DFT results

* Ti(N(CH3)2)3(NH2)Cp adsorbed on N/Ti-terminated TiN(100): r2SCAN+rVV10//rev-vdW-DF2 (remark: the same calculation in rev-vdW-DF2 missed its lab check; some starts fell apart, so it may be short-lived) formation energy ΔEf with respect to solid titanium and gaseous CH4, NH3 and H2 8.47 eV
* O vacancy in the near-interface region of a SiO2/Si3N4 heterostructure, distance to interface 1 = 5.1 Å, in a-SiO2, Si coordination number 2, EF − E_VBM(a-Si3N4) = 0, μ from the O2 molecule: HISS (remark: one site in one model; includes a wider rearrangement of the stack; not checked against measurements) ΔEf, charge state +1 4.35 eV
* a-InGaZnO (In:Ga:Zn = 1:2:1) with one O atom replaced by N, relative to half a molecule each of N2 and O2, electron chemical potential at the CBM, O site originally bonded to Ga at 1.88, 1.93 and 1.98 Å: HISS (remark: a learned potential made the glass; not checked against measurements, and a related check on crystals missed; one site in one model; includes a lasting rearrangement of the glass) ΔEf (charge -1) 3.22 eV
* hydrogen interstitial defect in a-Ga-Zn-O, Ga/Zn = 1/1, site-averaged, EF at the CBM, relative to ½H2: HISS (remark: a learned potential made the glass; not checked against measurements) ΔEf (charge +1) 0.24 eV, DFE in charge state -1 (hydride only in charge state -1) 0.23 eV
* CH3CH2CH2/CoSi2(110) with mixed Co/Si termination: rev-vdW-DF2 (remark: this method missed its lab check) E_f (vs. CH4(g), H2(g)) 1.29 eV
* O vacancy filled by one H in amorphous In-Ga-Zn oxide, In:Ga:Zn atomic ratio 1:3:6, site-averaged, EF at the CBM, relative to ½O2 and ½H2: r2SCAN meta-GGA (remark: a learned potential made the glass; not checked against measurements) ΔEf (charge +1) 3.29 eV
* Rh(CF3C(O)CC(CF3)O) adspecies on (211)-oriented Rh: RPBE//rev-vdW-DF2 (remark: the same calculation in rev-vdW-DF2 missed its lab check) energy of formation from Rh(s), H2O(g), CH4(g), HF(g) and H2(g) 11.89 eV
* cyclo[CCHCH2CHCHCHCHCH] ring on Al-terminated CuAl2(001) (θ phase): rev-vdW-DF2 (remark: this method missed its lab check) E_f (vs. CH4(g), H2(g)) 8.57 eV
* oxygen interstitial defect in amorphous In-Ga-Zn oxide of metal composition In:Ga:Zn = 2:3:1, at a site where it rests at charge 0 as a peroxide ion, with O bonded to Ga at 1.95 Å, In at 2.11 Å, and O bonded to Ga at 2.09 Å, In at 2.17 Å, In at 2.27 Å, Fermi level at the conduction band minimum, against ½O2: HISS (remark: a learned potential made the glass; not checked against measurements, and a related check on crystals missed; a single hole may be bound too weakly; one site in one model; a lower form of another sort isn't counted) ΔEf (charge -1) 0.13 eV
* nitrogen-on-oxygen substitutional defect in InGaZnO4 (amorphous, low density, 4.75 g/cm³), parent site O, CN = 3: Zn 2.06 Å, In 2.07 Å, In 2.09 Å, Fermi level: CBM, references: ½N2, ½O2: HSE06 hybrid DFT (remark: a learned potential made the glass; not checked against measurements, and a related check on crystals missed; a single hole may be bound too weakly; one site in one model) ΔEf (charge 0) 4.19 eV
* Mo(C2H5)F2* on Mo(110): rev-vdW-DF2 (remark: this method missed its lab check) formation energy ΔEf with respect to solid molybdenum and gaseous CH4, HF and H2 -0.80 eV
* N-for-O substitution in amorphous Ga-Zn oxide with 1 Ga to every 5 Zn, where the host O had bonds of 1.82 Å to Ga and 1.94, 2.07 and 2.11 Å to Zn, Fermi level at the bottom of the conduction band, with respect to 1/2 N2 and 1/2 O2: HSE06 hybrid DFT (remark: a learned potential made the glass; not checked against measurements, and a related check on crystals missed; one site in one model; includes a lasting rearrangement of the glass) ΔEf (charge +1) 5.50 eV, ΔEf (charge -1) 3.67 eV
* a-InGaZnO (In:Ga:Zn = 4:1:1) with one O atom replaced by N, relative to half a molecule each of N2 and O2, electron chemical potential at the CBM, O site originally bonded to In at 2.04, 2.09 and 2.12 Å: HISS (remark: a learned potential made the glass; not checked against measurements, and a related check on crystals missed; a single hole may be bound too weakly; one site in one model) ΔEf (charge 0) 4.64 eV
* V_O close to the interface in SiO2/Si(001) model 2, a-SiO2, 3.9 Å from interface 1, 2-Si-bonded site, EF at Si VBM, chemical potential from the O2 molecule: HSE06 hybrid DFT (remark: one site in one model; not checked against measurements) ΔEf, charge state 0 5.34 eV
* cyclo[CH2CH2CH2CH2CH2CH] adsorbate on tetragonal WSi2(112) with Si termination: rev-vdW-DF2 (remark: this method missed its lab check) E_f (vs. CH4(g), H2(g)) 3.07 eV
* F on O's site in amorphous In-Ga oxide (In:Ga = 1:5), at an O site originally bonded to Ga at 1.83 Å, Ga at 1.85 Å, In at 2.13 Å, Fermi level at the conduction band minimum, against ½F2 and ½O2: DD-PBE0 (remark: a learned potential made the glass; not checked against measurements; one site in one model) ΔEf (charge +1) 0.84 eV